DFT results

At the RPBE-D3//r²SCAN+rVV10 level, ZrCp(NMe2)3 adsorbed on chlorinated rutile TiO2(110), with 2.6 terminal Cl and 2.6 bridging Cl per nm² (non-dissociative adsorption, θ = 0.87 nm⁻²) (remark: not checked against measurements; the gap nearly closes, so it's sensitive to the cell and method; depends on the slab's thickness) shows an Ead (negative values indicate attraction to the surface) of -1.30 eV.

According to LAK on r²SCAN geometries, a Ga atom (with a share of the trapped electrons; neighbours O at 1.85, 1.87 and 1.90 Å; nearest metal In at 2.65 Å; 1.79 Å from the defect) at an O vacancy (charge 0; the missing O was bonded to 3 In and 1 Ga; nearest metals In at 1.7 Å, Ga at 1.8 Å, In at 2.4 Å, In at 2.6 Å and Zn at 3.3 Å) in low-density a-InGaZnO4 model with ρ = 5.53 g·cm⁻³ (remark: such values missed their lab check; a learned potential made the glass) has a ⁷¹Ga quadrupolar coupling constant C_Q of 10.2 MHz and an asymmetry parameter η of the electric field gradient tensor of 0.46.

According to HSE06, a F substitutional on O complexed with an interstitial H atom (F(O)–H(i)) in monoclinic HfO2 (P21/c, monoclinic) (3-fold Hf-coordinated O site, mean distance 2.08 Å, total magnetic moment 1 μB for q = -1 and 0 μB for q = -2, metastable configuration for q = -2) (remark: one charge is never the lowest (negative U); one charge would lose its carrier to a band; from an extrapolated curve; such barriers missed their lab check, and real ones can be far lower) has a Marcus barrier for electron capture in charge state -1 of 0.20 eV.

According to transition-state theory on rev-vdW-DF2//r²SCAN+rVV10, the reaction PH2* → PH* + H* (decomposition of an adsorbed fragment; the group's H moves to a surface Si atom that is three or more bonds from its site, and its P atom bonds to a surface Si atom that is two bonds from its site) at the two atoms of one dimer (Si-PH2 and Si-H) on otherwise clean Si(001)-2×1, with one C atom just under the site (2.36 nm² cell) (remark: r2SCAN+rVV10 missed its lab check on barriers) has a log10 of the rate constant in s⁻¹ from an intermediate at 400 °C of 7.7, a log10 of the rate constant in s⁻¹ from an intermediate at 600 °C of 8.9, a log10 of the rate constant in s⁻¹ from an intermediate at 800 °C of 9.7 and a log10 of the rate constant in s⁻¹ from an intermediate at 1000 °C of 10.2.

At the scalar-relativistic r²SCAN level, the N–La pair (neutral atoms, isolated) (lowest-lying electronic state obtained) shows a gap from the lowest to the next electron configuration found with the atoms 0.9 Å apart of 0.17 eV and a gap from the lowest to the next electron configuration found with the atoms 1 Å apart of 0.59 eV.

At the B3LYP-D4/C-PCM level, the transition state in the aqueous cleavage of the Sn-O bond of Sn(OH)3-OSn(OH)3 (a cluster model of SnO2) by acid hydrolysis with H3O⁺ (2 further explicit waters, etchant at 1 mol/L, hydrolysis; at this point: Sn-O breaks) shows a d(Sn–O) for the bond to the leaving group of 2.992 Å and a modulus of the imaginary frequency ωi of 94 1/cm.

According to r²SCAN+rVV10, B substituting for Si at the coincidence interface of Si-terminated CoSi2(111) with two sheets of graphene (1 solute per 1.10 nm², 3:7 surface-cell coincidence, twist 10.9°, graphene strain 0.1% and 0.1%) (remark: not checked against measurements; an idealized interface, with no sites tried inside the graphene) has an energy change on moving the solute from a substitutional site in bulk CoSi2 to the most stable segregation site of -0.65 eV.

At the PBEsol + non-self-consistent spin-orbit coupling on rescaled r²SCAN geometries level, an unsupported (110) film with a thickness of 2.33 nm, made of IrAl (Pm-3m, cubic) (11 atomic layers thick, [1-10] transport direction, T = 300 K) (remark: not checked against measurements) shows a width-normalized ballistic conductance of 7.44 G₀/nm, a ballistic conductance per unit cross-sectional area of 0.248 ×10¹⁵ S/m², a conductance per unit cross section relative to bulk in the ballistic limit of 0.808 and a (σ/τ)/(σ/τ)_bulk at equal constant τ of 0.603.

At the HSE06 on r²SCAN+rVV10 geometries level, wz-ZnO with a cation-site Be concentration of 8.33% (zero stress, single Zn44Be4O48 SQS, lowest-energy unconstrained switching path found, 48 f.u. reversed) (remark: not checked against measurements) shows a barrier height for polarization switching of 50.2 meV per formula unit.

At the optB88-vdW//r²SCAN+rVV10 level, the reaction AcOH → OAc* + H* (by O-H scission, opening one of the surface's Si-O bonds; AcOH = acetic acid) on methylated amorphous SiO2 (a model of SiOCH), with 2.8 Si-CH3 and 1.4 OH per nm² (1.45 nm² cell) (remark: not checked against measurements; one patch of a glass that a learned potential made; the slab may have a lower form) shows an energy of the adsorbed products relative to the separated reactants of 0.02 eV.

According to r²SCAN-D4/SMD//B3LYP-D4, Si-Ge bond oxidation in an aqueous medium with H2SO5 as the oxidizing agent (SiGe represented by a Si(GeH3)(OH)2-GeH3 cluster) (1 mol dm⁻³ preassociated etchant, 3 further water molecules treated explicitly, oxidation in one elementary step) (remark: this method missed its lab check) has a Gibbs free energy of association of the separated reactants into the reactant complex at 25 °C of 5.3 kJ/mol and a relative free energy of the product complex (PC) at 25 °C, with the sum of the isolated reactants set to zero of -460.9 kJ/mol.

According to HSEsol, F on O's site next to Mg on In's site in bixbyite In2O3 (Ia-3) (in its lowest form at each charge) (remark: the supercell may bias an open shell's anisotropy; not checked against measurements) has a minimum principal component of the elastic dipole tensor, charge state +1, Fermi level at the valence band maximum (positive for expansion) of -3.5 eV, a middle eigenvalue of the elastic dipole tensor, charge state +1, EF at the valence band maximum (positive for lattice expansion) of -2.4 eV and a maximum principal elastic dipole, charge +1, EF − E_VBM = 0 (positive for expansion) of -0.4 eV.

According to PBEsol on r²SCAN geometries, a Sn substitutional on Si (Sn(Si)) in Ti5Si3 (P63/mcm, hexagonal) (Δμi ≤ 0 and vacancy E_f ≥ 0 as the only bounds on the rich limits, no limits from other compounds) (remark: not checked against measurements) has a dissolution energy of Sn from bulk Sn (Ti-rich) of -0.72 eV and a dissolution energy of Sn from bulk Sn (Si-rich) of 1.52 eV.

According to r²SCAN+rVV10, one triplet O2 molecule in hybrid organosilica glass (SiCOH) with CH2 substituted for one in four bridging oxygens (simulation cell Si32C16O48H32) (at the bottleneck in one periodic cell, closest contact 2.22 Å between O of the gas and H of the glass, opening centred 1.78 Å from the nearest atom of the undisturbed structure) (remark: the glass is a bond-switching model; the search can miss sites where the gas takes an electron or reacts) has a jump length across the barrier of 7.5 Å, a greatest start-to-end displacement of an atom of the glass matrix in the activated hop of 0.5 Å, a ΔE‡ for that one hop from the shallower to the deeper site (coarser settings) of 0.23 eV and a hopping barrier for that one jump from its deeper minimum, using coarser settings of 0.26 eV.

At the PBEsol level, the band of the umbrella of CH3 bonded to N (3 modes per cell) at the reacting site after the step Si-H* + Hf(NEtMe)4 → Si-Hf(NEtMe)3* + HNEtMe on Si(100)-(2×1)-H phase with all dimers doubly occupied as H–Si–Si–H (1.2 nm² surface cell) (remark: the product may have lower forms) shows an intensity-weighted band center in the harmonic approximation of 1372 1/cm.

At the PBE0-D3(BJ)/SMD//B3LYP-D4 with no outer waters level, the aqueous equilibrium [VO(OH)3] + H3PO4 + H2O ⇌ [VO2(H2PO4)(H2O)3] (ligand, in any protonation state: phosphate) (remark: not checked against measurements, and ωB97M-V/SMD's mean absolute error on binding constants is 8.1 log units) shows a log_10 K (25 °C) of -5.4.